Cu2Ga2Te3S (C2); r2SCAN+rVV10; formation energy: -0.39 eV per atom
Zr5Te4 (I4/m); r2SCAN+rVV10; formation energy: -0.98 eV per atom
ZnInPSe (R3m); r2SCAN+rVV10; formation energy: -0.57 eV per atom
Y2TiWO8 (I-4); DFT (r2SCAN); formation energy: -3.32 eV per atom